HfO2(-111) (monoclinic, clean surface), W atom (in F5W; bonded to 5 F, and to 2 O of the surface) of the adsorbed product of the step WF6 → WF5* + F*, surface coverage 0.76 nm⁻² | r2SCAN+rVV10 (remark: the product may have lower forms) | distance from W to its nearest bonded F neighbour 1.84 Å | longest W–F bond 2.13 Å | d_min(W_ads–O_surf) 1.88 Å | longest W–O bond length to the surface 2.00 Å | perpendicular height above the outermost heavy atom of the adsorbate-free substrate 1.1 Å